Crystal  Symmetry  Theory  Elastic constant C44 [GPa]  Poisson's ratio (Hill average)  Longitudinal speed of sound in a polycrystal [km/s]  Transverse speed of sound in a polycrystal [km/s]  Elastic Debye temperature [K]
rhombohedral Hg2Zn3SSe4  R3m  PBEsol  19.31  0.340  3.696  1.819  210.4